First-principles data

scheelite scandium orthovanadate (001), 13.2 Å film | DFT-PBEsol | VBM depth below vacuum: 7.74 eV